crystal & space group & system & theory & remark & electron work function [eV] \\
\hline
Ti$_2$VGe$_2$ (101) surface & P4/mbm, no. 127 & 10.8 Å thin film & DFT-HSE06 & - & 4.10 \\
RbIrPoO6 & P312 & (11-20) surface, 5.5 Å film & DFT-PBEsol & doubtful & 5.57 \\